According to r²SCAN+SOC, a Nb$_{Sc}$ center in Sc-Zn-In compound Sc$_{2}$Zn$_{3}$In$_{3}$ [Pmmm, orthorhombic] (x_Nb = 12.5%) has a density of states N(E) averaged over approximately E$_{F}$ ± 0.4 eV of 0.391 states/eV per atom. According to LDA (VWN), the V-Ru-Co compound V$_{6}$RuCo [Pm$\bar{3}$, cubic] has a density of states N(E) averaged over approximately E$_{F}$ ± 0.4 eV of 0.952 states/eV per atom. According to DFT (PBEsol), a V$_{Zn}$[0] center in hafnium zinc carbide (Hf$_{2}$ZnC) [P2$_{1}$/m, monoclinic] (simulation box of 32 atoms) has a density of states N(E) averaged over approximately E$_{F}$ ± 0.4 eV of 0.448 states/eV per atom. According to DFT (PBEsol), a V$_{C}$[0] center (next to 6 Hf) in Zr$_{2}$Hf$_{2}$C$_{3}$O [R$\bar{3}$m, rhombohedral] (simulation box of 32 atoms) has a density of states N(E) averaged over approximately E$_{F}$ ± 0.4 eV of 0.273 states/eV per atom. According to r2SCAN meta-GGA, a Se$_{S}$ center in Y$_{2}$TeS [P6$_{3}$/mmc, hexagonal] (site fraction 1/8) has a density of states N(E) averaged over approximately E$_{F}$ ± 0.4 eV of 0.326 states/eV per atom. According to MS-B86bl, a W$_{Ti}$ center (site 1 of 4) in Ti$_{8}$CN$_{4}$ [P$\bar{4}$m2, tetragonal] (site fraction 1/16) has a density of states N(E) averaged over approximately E$_{F}$ ± 0.4 eV of 0.531 states/eV per atom. At the HSE06 hybrid DFT level, a V$_{Nb}$[0] center (site 1 of 3) in Nb-Ru compound Nb$_{7}$Ru [I4/mmm, tetragonal] (simulation box of 32 atoms) shows a density of states N(E) averaged over approximately E$_{F}$ ± 0.4 eV of 0.762 states/eV per atom. According to r²SCAN+rVV10, scandium indium oxide (Sc$_{3}$InO$_{2}$) [Pmmn, orthorhombic] has a density of states N(E) averaged over approximately E$_{F}$ ± 0.4 eV of 0.338 states/eV per atom. According to PBEsol+SOC, the La-Al-Pb compound LaAlPb$_{2}$ [P$\bar{3}$m1, trigonal] has a density of states N(E) averaged over approximately E$_{F}$ ± 0.4 eV of 0.558 states/eV per atom. At the r2SCAN meta-GGA level, a Pb$_{In}$ center (5-fold site) in Sr-Mg-In compound SrMgIn$_{3}$ [I$\bar{4}$m2, tetragonal] (site fraction 1/15) shows a density of states N(E) averaged over approximately E$_{F}$ ± 0.4 eV of 0.276 states/eV per atom. According to HSE06 hybrid DFT, Ta2Nb3Ru5 [P2/m] has a density of states N(E) averaged over approximately E$_{F}$ ± 0.4 eV of 0.432 states/eV per atom. According to r2SCAN meta-GGA, a V$_{Hf}$[0] center (site 1 of 2) in hafnium zirconium molybdenum carbide (Hf$_{2}$Zr$_{2}$MoC$_{5}$) [R3m, rhombohedral] (simulation box of 30 atoms) (remark: doubtful: the cells may differ in a second way, such as a distortion that only some of them made, so their differences needn't come from the stated change) has a density of states N(E) averaged over approximately E$_{F}$ ± 0.4 eV of 0.350 states/eV per atom. According to r²SCAN-L, a N$_{i}$[0] center in cerium iron boride (Ce$_{5}$Fe$_{2}$B$_{6}$) [R$\bar{3}$m, rhombohedral] (simulation box of 52 atoms) has a density of states N(E) averaged over approximately E$_{F}$ ± 0.4 eV of 1.048 states/eV per atom. At the HSE06 hybrid DFT level, an Au$_{Zr}$[0] center in Zn$_{3}$AuNiRhZr$_{3}$ [P3, trigonal] (simulation box of 27 atoms) shows a density of states N(E) averaged over approximately E$_{F}$ ± 0.4 eV of 0.499 states/eV per atom. At the r2SCAN meta-GGA level, a V$_{Co}$[0] center (site 2 of 3) in Fe-Co compound Fe$_{11}$Co$_{5}$ [P4/mmm, tetragonal] (simulation box of 32 atoms) shows a density of states N(E) averaged over approximately E$_{F}$ ± 0.4 eV of 0.431 states/eV per atom, a spin polarization P close to the Fermi level of -39.71 %, a total spin moment m$_{s}$ of the cell of 75.5 μB and a largest atomic spin magnetic moment of 2.976 μB. At the DFT (PBEsol) level, a V$_{Al}$[0] center (next to 8 Al, 2 Mo and 2 W) in Ti-W-Mo-Al compound TiWMoAl$_{9}$ [Fmm2, orthorhombic] (simulation box of 36 atoms) shows a density of states N(E) averaged over approximately E$_{F}$ ± 0.4 eV of 0.287 states/eV per atom. According to HSE06 hybrid DFT, a Pd$_{Au}$[0] center in barium palladium gold silicide (Ba$_{2}$PdAu$_{6}$Si) [R$\bar{3}$m, rhombohedral] (simulation box of 30 atoms) has a density of states N(E) averaged over approximately E$_{F}$ ± 0.4 eV of 0.324 states/eV per atom. At the r²SCAN+rVV10 level, a S$_{i}$[0] center in zirconium molybdenum sulfide (ZrMoS$_{4}$) [P$\bar{3}$m1, trigonal] (simulation box of 48 atoms) (remark: doubtful: the cells may differ in a second way, such as a distortion that only some of them made, so their differences needn't come from the stated change) shows a density of states N(E) averaged over approximately E$_{F}$ ± 0.4 eV of 0.270 states/eV per atom. According to r2SCAN meta-GGA, a Mn$_{Ru}$ center in fcc RuH (site fraction 1/16) has a density of states N(E) averaged over approximately E$_{F}$ ± 0.4 eV of 0.574 states/eV per atom, a spin polarization P close to the Fermi level of -0.07 %, a total spin moment m$_{s}$ of the cell of 2.668 μB and a largest atomic spin magnetic moment of 3.365 μB. At the HSE06 hybrid DFT level, Ti2WPd3Ge3 [Amm2] shows a density of states N(E) averaged over approximately E$_{F}$ ± 0.4 eV of 0.513 states/eV per atom. According to DFT (PBEsol), the Hf-Co-Ni-In compound HfCoNiIn [F$\bar{4}$3m, cubic] has a density of states N(E) averaged over approximately E$_{F}$ ± 0.4 eV of 0.774 states/eV per atom, a spin polarization P close to the Fermi level of -10.26 % and a largest atomic spin magnetic moment of 0.529 μB. According to HSEsol, barium gallium oxide (Ba$_{6}$Ga$_{2}$O) [P2$_{1}$/c, monoclinic] has a density of states N(E) averaged over approximately E$_{F}$ ± 0.4 eV of 0.770 states/eV per atom. At the AM05 level, In$_{6}$N$_{2}$AsPSb$_{2}$ [Cm, monoclinic] shows a density of states N(E) averaged over approximately E$_{F}$ ± 0.4 eV of 0.187 states/eV per atom. At the HSEsol level, a V$_{Pd}$[0] center in Mg-Pt-Pd-Ag compound Mg$_{4}$Pt$_{2}$PdAg [R$\bar{3}$m, rhombohedral] (simulation box of 32 atoms) shows a density of states N(E) averaged over approximately E$_{F}$ ± 0.4 eV of 0.285 states/eV per atom.